Compound	Symmetry	Method	Remark	Result
TiRhAs	P-62m	DFT (r2SCAN)	-	lightness in the CIE L*a*b* color space 76; CIELAB a* -1; CIELAB b* 1; CIELAB chroma 1
intermetallic ZrMn2Ga5	I4/mmm	DFT (r2SCAN)	-	elastic stiffness constant C11 190 GPa; elastic stiffness constant C12 41.2 GPa; elastic stiffness constant C13 58.8 GPa; elastic stiffness constant C33 181 GPa; elastic stiffness constant C44 73.9 GPa; elastic stiffness constant C66 67.5 GPa
MnRh5	Amm2	DFT (r2SCAN)	-	density of states at the Fermi energy 1.38 per eV per atom
Sr5W2N7	P-1	DFT (r2SCAN)	-	average Bader charge of Sr 1.50 e; average Bader charge of W 2.10 e; average Bader charge of N -1.67 e
radium iron ruthenium oxide RaFeRuO6	P312	r2SCAN+U	-	average Bader charge of Ra 1.75 e; average Bader charge of Fe 1.97 e; average Bader charge of Ru 2.14 e; average Bader charge of O -0.98 e
chlorine monofluoride	P21/c	r2SCAN+rVV10	-	average Bader charge of Cl 0.41 e; average Bader charge of F -0.41 e
barium chromium arsenide BaCr2As2	I4/mmm	DFT (r2SCAN)	-	density of states at the Fermi energy 0.56 per eV per atom
lanthanum bismuth arsenide La6BiAs5	C2/m	r2SCAN+rVV10	-	La-5d N(E_F) per eV per La atom 0.029; La-4f N(E_F) per eV per La atom 0.009; Bi-6s N(E_F) per eV per Bi atom 0.00; Bi-6p N(E_F) per eV per Bi atom 0.062; As-4s N(E_F) per eV per As atom 0.00; As-4p N(E_F) per eV per As atom 0.030
copper mercury gallium telluride CuHg2GaTe4	I-42m	r2SCAN+rVV10	-	bulk modulus B 49 GPa
ordered Mg0.75Zn0.25O	R-3m	DFT (r2SCAN)	-	elastic stiffness constant C11 342 GPa; elastic stiffness constant C12 94.4 GPa; elastic stiffness constant C13 80.9 GPa; elastic stiffness constant C33 358 GPa; elastic stiffness constant C44 94.3 GPa; elastic stiffness constant C14 25.5 GPa
lithium actinium titanium oxide LiAc3Ti2O9	P-3m1	r2SCAN + spin-orbit coupling	-	spin-orbit split-off energy 0.21 eV; VB spin splitting 0.00 meV; linear-in-k valence-band spin-splitting parameter 0.00 eV Å; CB spin splitting 0.00 meV; coefficient α of the linear-in-k spin splitting in the conduction band 0.00 eV Å
intermetallic Ag7Ga5	C2/m	DFT (r2SCAN)	-	average Bader volume of Ag 17.7 Å³; average Bader volume of Ga 16.0 Å³
CdInPS	R3m	r2SCAN+rVV10	-	volume 25 A^3/atom
pentacopper silicide	Amm2	DFT (r2SCAN)	-	ρ × λ (worst axis) 12.0 ×10⁻¹⁶ Ω m²
Cs2AuZnO	P21/m	r2SCAN+rVV10	-	O 2p orbital occupancy per atom 5.4; centre of gravity of the occupied O 2p states with respect to the Fermi energy -2.66 eV
intermetallic Mg8RhBi2	C2/m	DFT (r2SCAN)	-	ρ × λ (worst axis) 25.2 ×10⁻¹⁶ Ω m²
intermetallic SrAg2Sn2	C2/m	DFT (r2SCAN)	-	mass density 7.00 g/cm3
Cs3PmBi2Te6	C2/m	hybrid DFT (HSE06)	4f levels left out	theoretical E_gap 2.3 eV
intermetallic RhPd6Au	P4/mmm	DFT (r2SCAN)	-	average Bader volume of Rh 14.7 Å³; average Bader volume of Pd 14.9 Å³; average Bader volume of Au 17.3 Å³
intermetallic Ba2AgAu4Ga3	P-4m2	DFT (r2SCAN)	-	shortest Au–Ga bond length 2.62 Å; shortest Ag–Au bond length 2.76 Å; shortest Ba–Au bond length 3.53 Å
Sc6Sb3As2Se	C2/m	DFT (r2SCAN)	-	average Bader charge of Sc 1.62 e; average Bader charge of Sb -1.57 e; average Bader charge of As -1.78 e; average Bader charge of Se -1.45 e
copper manganese iron telluride CuMnFeTe4	P4122	hybrid DFT (HSE06)	-	theoretical E_gap 0.0 eV
intermetallic Nb6MoRh	I4/mmm	DFT (r2SCAN)	-	lightness in the CIE L*a*b* color space 83; CIELAB a* 1; CIELAB b* 4; CIELAB chroma 4
Sr7H12At2	P-6	DFT (r2SCAN)	-	average Bader charge of Sr 1.50 e; average Bader charge of H -0.75 e; average Bader charge of At -0.75 e